Calculated properties

Compound & Case & Functional & Remark & Computed center of gravity of the in-gap impurity band relative to the valence-band maximum [eV] & Computed lower edge of the in-gap impurity band relative to the VBM [eV] & Computed in-gap impurity band maximum above the valence band edge [eV] & Proportion of in-gap impurity band states occupied by electrons [%] & O contribution to the impurity band in the band gap [%] & Percentage of the dopant-induced band in the gap residing on the atoms next to oxygen [%] \\
\hline
SiGe (F-43m) with O on 1.56% of the Si sites (3.7×10²⁰ cm⁻³) & ordered alloy, periodic array of neutral dopants, at the undoped r2SCAN lattice, site symmetry 3m, no spin-orbit coupling & TASK on r2SCAN geometries & not checked against measurements; another form is close in energy, and other methods may prefer it & 0.81 & 0.53 & 0.96 & 0.0 & 6 & 45 \\